Ta3V2Mo in Cmmm, No. 65 by DFT-r2SCAN -> states at Fermi level with spin-orbit coupling 0.84 per eV per atom